{"formula": "polar orthorhombic (Pca21) ZrO2 with Ce on 12.5% of the cation sites", "case": "clamped to the polar phase's (001) plane at +2% biaxial strain, in its own lowest orientation, one quasi-random Zr28Ce4O64 cell", "xc": "r2SCAN+rVV10", "effective coordination number of cerium": 6.7, "average bond distance of Ce to its bonded neighbors [Å]": 2.285, "effective coordination number of zirconium": 6.5, "average bond distance of Zr to its bonded neighbors [Å]": 2.155, "effective coordination number of oxygen": 3.3, "average bond distance of O to its bonded neighbors [Å]": 2.167}